HSE06 run on β-Si3N4, O_N–B_Si center, N sublattice position coordinated by 3 Si atoms, mean separation 1.74 Å, total spin magnetization 1 μB (charge state -1), 0 μB (charge state -2), metastable state of the -1 defect (remark: one charge is never the lowest (negative U); the pair isn't bound at some charges; such values missed their lab check) finished: PL FWHM (0 K, hole capture, initial charge -2) = 0.77 eV
r2SCAN run on monoclinic HfO2 (P21/c), interstitial W, net spin 0 μB at charge 0 and 1 μB at charge -1 (remark: the spin is unsure; a lower electronic state was found; the host also self-traps holes; such values missed their lab check) finished: PL FWHM (0 K, hole capture, initial charge -1) = 0.38 eV